a-SiO2/a-InGaZnO4 stack, O atom (bonded to 1 H at 1.01 Å, 1 Ga at 1.97 Å and 2 In at 2.17 to 2.42 Å; bonded to the added H; 4.1 Å into the amorphous InGaZnO4 from the interface) at Sn on Ga's site with added H (charge +2; 3.1 Å into the amorphous InGaZnO4 from the interface) in a stack / PBEsol ΔSCF on HSE06 geometries (remark: atoms' shifts narrowly missed their lab check; one small model of the interface) / oxygen 1s binding energy minus its average over the interior of the amorphous InGaZnO4 lacking the defect 1.99 eV / initial-state component of the O 1s binding-energy shift, referenced to the average peak position inside the pristine a-InGaZnO4 1.58 eV / core-hole screening part of the oxygen 1s XPS peak shift from the mean position inside the defect-free amorphous InGaZnO4 layer 0.41 eV